First-principles data

We ran r²SCAN+rVV10//rev-vdW-DF2 on the reaction BH3* → BH2* + H* on Ru(10-15) precovered with 11.8 B per nm² (1.35 nm² cell) (remark: the same calculation in rev-vdW-DF2 missed its lab check on clean surfaces' barriers) and found that its transition-state energy relative to the adsorbed reactant is 0.18 eV, its reverse barrier height, E$_{b}$,rev, from products at infinite separation on the surface is 0.36 eV, its transition-state level on the energy profile, with the gas-phase reactant as zero is -2.78 eV and its E$_{TS}$(covered) − E$_{TS}$(clean), both relative to the gas phase is 0.38 eV.
When cyclo[C(CH$_{3}$)CH$_{2}$CH$_{2}$CH$_{2}$CH$_{2}$]_ads → cyclo[C(CH$_{3}$)CH$_{2}$CH$_{2}$CH$_{2}$CH]_ads + H_ads at the iridium (100) surface is calculated with rev-vdW-DF2 (remark: this method missed its lab check), the transition-state energy relative to the adsorbed reactant is 0.23 eV.
We ran optB88-vdW//rev-vdW-DF2 on the reaction Rh(acac)(cod)* → Rh(cod)* + acac* on Rh(211) (acac: acetylacetonate, cod: 1,5-cyclooctadiene) (remark: the same calculation in rev-vdW-DF2 missed its lab check; the barrier may be too low, as DFT didn't follow the whole path) and found that its transition-state energy relative to the adsorbed reactant is 0.22 eV and its transition-state level on the energy profile, with the gas-phase reactant as zero is -3.24 eV.